Calculated properties

| Compound | Symmetry | Functional | Remark | Result |
|---|---|---|---|---|
| Cd2BeTe3 | Cmc21 | r2SCAN+rVV10 | - | density 5.71 g/cm³; energy above competing phases 13 meV/atom; cohesive energy 2.83 eV/atom |
| Rh7Y4Ge6 | Cmmm | r2SCAN meta-GGA | - | formation energy -0.9 eV per atom |
| Mn6SiB2 | P-6 | r2SCAN meta-GGA | - | formation energy -0.2 eV per atom |
| Al2MoSe4 | P63/mmc | r2SCAN+rVV10 | the magnetic order is undecided | magnetic moment 0.0 μB per atom |